First-principles data

When magnesium impurity atoms dissolved in tetragonal IrO2 (P4_2/mnm) (Δμi ≤ 0 and vacancy E_f ≥ 0 as the only bounds on the rich limits, no limits from other compounds) is calculated with RPBE on r2SCAN geometries (remark: the same calculation in r2SCAN missed its lab check; this route is in doubt), the equilibrium activation energy for diffusion by the Ir vacancy mechanism, relative to its most stable site (Ir-rich limit) is 6.59 eV and the Q (V_Ir mechanism, equilibrium, O-rich, from the most stable site) is 4.77 eV.